{"compound": "rubidium perrhenate (RbReO4)", "space_group": "I4_1/a", "method": "DD-RSH-CAM with spin-orbit coupling", "calculated excess of the least direct gap over the band gap by DD-RSH-CAM [eV]": 0.00}
{"compound": "Zn12NaK3O14", "space_group": "Pm", "method": "r²SCAN+rVV10", "net magnetic moment [μB per atom]": 0.0}
{"compound": "HgBaSe2(100) surface", "space_group": "Pca2_1", "method": "r2SCAN meta-GGA", "surface energy [J/m²]": 0.3}
{"compound": "Ti12Tl5C8", "space_group": "R3m", "method": "r2SCAN meta-GGA", "density [g/cm³]": 8.01, "energy above competing phases [meV/atom]": 32, "cohesive energy [eV/atom]": 5.85, "states at Fermi level [per eV per atom]": 0.35}
{"compound": "Hf3Sr4Ba2O10S2", "space_group": "Cmce", "method": "r2SCAN meta-GGA", "formation energy [eV per atom]": -3.3}
{"compound": "Au3Pd2Ba8", "space_group": "C2/m", "method": "r²SCAN+rVV10", "shear modulus [GPa]": 8, "Young's modulus [GPa]": 21}
{"compound": "Ta3Sb5O16", "space_group": "P-1", "method": "GGA-PBEsol", "net magnetic moment [μB per atom]": 0.0}
{"compound": "Bi4Pb3Pd3(041) surface", "space_group": "Cmcm", "method": "r2SCAN meta-GGA", "surface energy [J/m²]": 0.5}